When CsSrScI6 (P312) is calculated with r²SCAN (remark: doubtful), the mh* (harmonic average over directions) is 3.176 m₀.